At the r2SCAN+rVV10 level, a free-standing (1̄11) slab of monoclinic (P21/c) ZrO₂ with 6 cation layers (with 2 H2O taken up on each face, doped with 1 Ge for Zr per 44 Å² cell, dopants in the second cation layer) (remark: not checked against measurements) shows a mean effective co-ordination number of germanium of 5.7, a mean Ge–ligand bond length of 1.923 angstrom, a mean Bader charge q_B of germanium of 2.51 e and an average change in bond vectors far from the dopants of 0.02 angstrom.